Within DFT (PBEsol), Li2TaNbO6 (C2) (uniaxial [001] strain of +2%) (remark: doubtful) is found to have a mean electron mass of 2.78 m_e.